First-principles data

Within RPA on r2SCAN's orbitals, Ti_i in amorphous Ga$_2$O$_3$ (net charge +4, mean of the cells) (remark: not checked against measurements; a learned potential made the glass; a lower path may be missing; from 1 of 2 cells) is found to have a ΔE$_m$ relative to r2SCAN for migration 10 Å from the lowest site of 0.18 eV.